Simulation summary

| Formula | Symmetry | Method | ΔE_f [eV atom⁻¹] |
|---|---|---|---|
| SnBi4Se7 | P-3m1 | DFT (LDA) | -0.39 |
| SrCuAsF | P4/nmm | PET-MAD-S 1.6 (machine-learned potential) | -1.97 |